anatase TiO2 with 1 Zr for Ti in 8 formula units, (001) film at -2% biaxial strain, space group P2 by DFT (PBEsol) (remark: not checked against measurements; its symmetry isn't settled; a negative frequency is imaginary) → lowest zone-center optical phonon (24-atom cell, no LO-TO splitting) -7 cm-1, highest zone-center optical phonon (24-atom cell, no LO-TO splitting) 859 cm-1
Ruddlesden-Popper Sr5Ti4O13, (001) film at -2% biaxial strain, space group Ccce by DFT (PBEsol) (remark: not checked against measurements) → lowest zone-center optical phonon (44-atom cell, no LO-TO splitting) 63 cm-1, highest zone-center optical phonon (44-atom cell, no LO-TO splitting) 855 cm-1
Ruddlesden-Popper Sr3Ti2O7, (001) film clamped to the lattice of SrRuO3, space group I4/mmm by DFT (PBEsol) (remark: not checked against measurements) → lowest zone-center optical phonon (24-atom cell, no LO-TO splitting) 43 cm-1, highest zone-center optical phonon (24-atom cell, no LO-TO splitting) 806 cm-1
8-formula-unit BaTiO3 perovskite supercell with 6 Sn substituted for Ti, one SQS supercell relaxed to zero stress, P4mm symmetry by DFT (PBEsol) (remark: not checked against measurements) → lowest zone-center optical phonon (40-atom cell, no LO-TO splitting) 39 cm-1, highest zone-center optical phonon (40-atom cell, no LO-TO splitting) 757 cm-1
rutile TiO2 with 2 Al for Ti and 1 O vacancy in 8 formula units, lowest arrangement found, (100) film at +1% biaxial strain, space group P1 by DFT (PBEsol) (remark: not checked against measurements) → lowest zone-center optical phonon (23-atom cell, no LO-TO splitting) 85 cm-1, highest zone-center optical phonon (23-atom cell, no LO-TO splitting) 844 cm-1
SrHfO3 (perovskite), (111) film, -2% epitaxial strain, P21/c structure by DFT (PBEsol) (remark: not checked against measurements) → lowest zone-center optical phonon (20-atom cell, no LO-TO splitting) 87 cm-1, highest zone-center optical phonon (20-atom cell, no LO-TO splitting) 830 cm-1
anatase TiO2:Al (4 Al replacing Ti, 2 O vacancies, 12-formula-unit cell), single SQS, zero stress, space group P1 by DFT (PBEsol) (remark: not checked against measurements) → lowest zone-center optical phonon (34-atom cell, no LO-TO splitting) 100 cm-1, highest zone-center optical phonon (34-atom cell, no LO-TO splitting) 988 cm-1
Sc/F co-substituted anatase TiO2 with 1 Sc on the Ti sublattice and 1 F on the O sublattice per 16 f.u., most stable arrangement identified, unstressed, Pmm2 (No. 25) by DFT (PBEsol) (remark: not checked against measurements) → lowest zone-center optical phonon (48-atom cell, no LO-TO splitting) 60 cm-1, highest zone-center optical phonon (48-atom cell, no LO-TO splitting) 839 cm-1
rutile TiO2 with 2 Ti replaced by La and 1 oxygen vacancy in a supercell of 8 formula units, lowest-energy configuration found, (101) film coherently strained to MoO2, space group P1 by DFT (PBEsol) (remark: not checked against measurements; the rutile cell is probably only metastable; the rutile cell is partly reconstructed; for one orientation of the dopants) → lowest zone-center optical phonon (23-atom cell, no LO-TO splitting) 58 cm-1, highest zone-center optical phonon (23-atom cell, no LO-TO splitting) 853 cm-1
perovskite-type SrTiO3/BaTiO3 superlattice with (001) interfaces, 1 and 3 cation planes in turn, stress-free, space group Cm by DFT (PBEsol) (remark: not checked against measurements) → lowest zone-center optical phonon (40-atom cell, no LO-TO splitting) 73 cm-1, highest zone-center optical phonon (40-atom cell, no LO-TO splitting) 797 cm-1
rutile TiO2 codoped with 2 Zn_Ti and 4 Ta_Ti per 12 f.u., lowest arrangement found, stress-free, space group Cmm2 by DFT (PBEsol) (remark: not checked against measurements) → lowest zone-center optical phonon (36-atom cell, no LO-TO splitting) 46 cm-1, highest zone-center optical phonon (36-atom cell, no LO-TO splitting) 866 cm-1
a (110) superlattice of rock-salt MgO and BeO, 3 and 1 cation planes in turn, stress-free, space group Pm by DFT (PBEsol) (remark: not checked against measurements) → lowest zone-center optical phonon (16-atom cell, no LO-TO splitting) 215 cm-1, highest zone-center optical phonon (16-atom cell, no LO-TO splitting) 903 cm-1